{"compound": "amorphous InGaO_x (In/Ga = 1/2)", "system": "Ga atom (neighbours O at 1.82, 1.86, 1.88 and 1.89 Å; nearest metal Ga at 3.04 Å; 2.93 Å from the defect) at an O vacancy with one H 3.7 Å away (charge 0; as H on metal; the missing O was bonded to 3 Ga; the metals nearest to the vacant site are Ga at 1.7 Å, In at 2.2 Å, In at 2.3 Å, In at 3.0 Å and Ga at 3.4 Å)", "method": "r²SCAN", "remark": "a learned potential made the glass; this form is never the stable one in HSE06", "l = 0 component of the spin population in the atom's PAW augmentation sphere [electrons]": 0.005, "atomic p spin population (PAW sphere) [electrons]": 0.005, "net spin of d character in the atom's projector augmented-wave sphere [electrons]": 0.001}
{"compound": "low-density a-InGaZnO4 model with ρ = 5.53 g·cm⁻³", "system": "H atom (neighbours Ga at 1.66 Å (which has 3 O), In at 2.17 Å (3 O), In at 2.34 Å (5 O); nearest O at 2.54 and 2.73 Å) at an O vacancy holding one H (charge 0; as H on metal; the missing O was bonded to 2 In, 1 Ga and 1 Zn; nearest metals Ga at 1.8 Å, In at 2.0 Å, In at 2.5 Å, Zn at 2.6 Å and In at 3.2 Å)", "method": "HSE06 on r²SCAN geometries", "remark": "a learned potential made the glass; this form is never the stable one in HSE06", "l = 0 component of the spin population in the atom's PAW augmentation sphere [electrons]": 0.024}